Calculated properties

According to PET-OMAD-S+D3(BJ) (machine-learned potential), K2Na2Cu4Te3Se (space group Cm) has a G_VRH of 25.98 GPa, an E_VRH of 64.08 GPa, a highest zone-center phonon frequency of the computed cell of 236.6 cm^-1, an alloy formation enthalpy from the P3̄m1 parent compounds KNaCu₂Te₂ and KNaCu₂Se₂ of 10.86 meV per atom, a Hill-averaged Poisson ratio of 0.233 and an isotropic aggregate VP of 3.807 km/s.